First-principles data

Crystal; Space group; System; Method; Remark; Result
gaseous SnF(OH)3⁺; -; doublet, cation of: fluorotrihydroxotin; ωB97X-D3(BJ); -; "minimum Hirshfeld spin population on an OH ligand -0.01; max. Hirshfeld spin on one OH ligand 0.50"
Si-C hydrolysis step in acidic wet etching of low-k OSG (modeled by the SiF3-CH3 cluster) with aqueous H3O⁺; -; 3 further explicit waters, etchant at 1 mol/L, associative path; r2SCAN-D4/SMD//B3LYP-D4; "this method missed its lab check; probably too high, as the hydronium must stay beside the bond"; "Gibbs energy of the fourth transition state relative to the separated reactants (Si-O forms, Si-C breaks and 3 H transfers, 25 °C) 164.7 kJ/mol; Gibbs energy ΔG of the post-reactive complex relative to the reactants at infinite separation (25 °C) -38.4 kJ/mol"
4H-CSi; P63mc, #186; boron-on-carbon substitution, 4H polytype, charge +1, spin 1, on the quasi-cubic site of C, about Cs symmetry, nucleus: Si with 3 C at 1.86 to 1.89 Å and 1 B at 2.01 Å, 2.01 Å from the atom with the most spin, mean of 2 alike; PBEsol on HSE06 geometries; the ground state is unsure; atomic spin population (Voronoi partitioning) 0.071 electrons
tetragonal (P42/nmc) HfO2 with Ti on 6.25% of the cation sites; -; clamped to the polar phase's (111) plane at +3% biaxial strain, in its own lowest orientation, one quasi-random Hf30Ti2O64 cell; r²SCAN; "not checked against measurements; the tetragonal cell is distorted, and is tetragonal only on average"; computed VBM–CBM gap (counting any defect levels) 3.65 eV